RPBE ΔSCF on r2SCAN+rVV10 geometries run on Ir(111) with one fcc-bound O atom per four top-layer Ir atoms (2×2 periodicity), surface Ir atom (bonded to 9 Ir, and to 2 C of the adsorbate; 1.0 Å below the adsorbate-free surface's top heavy atom) beside intact adsorbed hexafluorobutadiene, adsorbate coverage of 0.98 per nm² (remark: its lab check passed, but had no case like this; at best metastable, as a reacted form is lower; a bond of the surface opens) finished: Ir 4f7/2 core-level binding energy relative to E_F (calibrated against one experimental peak) = 60.79 eV, iridium 4f7/2 core-electron binding energy shift (ΔCEBE) from the same level in the substrate = -0.02 eV